We ran PBE on Au1 B1 O2 (space group R3̄m) and found that its calculated density is 10.31 g/cm³, its mean nearest-neighbour distance is 1.955 Å, its unit-cell edge length a is 2.619 Å, its c-axis length is 19.49 Å and its mean distance between the boron site and the 6 closest atoms is 1.733 Å.

We ran r2SCAN on Mg2 S1 Te1 (space group Cm) and found that its calculated density is 3.127 g/cm³, its mean nearest-neighbour distance is 2.535 Å, its unit-cell edge length a is 28.04 Å, its b lattice parameter is 4.276 Å, its c-axis length is 7.402 Å and its lattice angle β of the conventional cell is 94.53 degrees.

We ran PBEsol on Hf1 S4 Sn1 (space group P2₁/m) and found that its calculated density is 5.799 g/cm³, its mean nearest-neighbour distance is 2.561 Å, its unit-cell edge length a is 7.116 Å, its b lattice parameter is 3.726 Å, its c-axis length is 9.496 Å and its lattice angle β of the conventional cell is 104.6 degrees.

We ran r2SCAN on Cu2 Pb2 Th1 (space group P4/nmm) and found that its calculated density is 11.56 g/cm³, its mean nearest-neighbour distance is 2.751 Å, its unit-cell edge length a is 4.582 Å, its c-axis length is 10.58 Å and its mean first-shell distance at the Pb site is 2.660 Å.